## Fe₆Ga₂B in P31m, no. 157, neutral Ga vacancy, 27-atom supercell
BEEF-vdW results
remark: doubtful
total spin moment ms of the cell: 42.16 μB

## MnBiVO₅ in P1̄, no. 2, W substitutional on vanadium, substitution level 1/4
optB86b-vdW+U results
total spin moment ms of the cell: 1 μB
maximum local spin moment: 4.618 μB